Computed values

a shorted capacitor of polar (Pca21) Hf0.5Zr0.5O2 (001) between Ti-ended TiN(111) electrodes, 8 cation planes thick, ordered alloy, rock-salt TiN strained to fit the film, single domain, polarization counted from cubic fluorite, with Ge in place of all the outermost cations at its top interface, polarized toward the top interface, at the interface that the polarization points away from by r2SCAN+rVV10 (remark: not checked against measurements; an interface reacted) -> areal density of contacts from the film's O to the electrode's Ti 22.7 per nm², shortest length of contacts from the film's O to the electrode's Ti 2.08 Å, mean length of contacts from the film's O to the electrode's Ti 2.15 Å, areal density of contacts from the film's Zr to the electrode's Ti 13.9 per nm², shortest length of contacts from the film's Zr to the electrode's Ti 2.93 Å, mean length of contacts from the film's Zr to the electrode's Ti 3.49 Å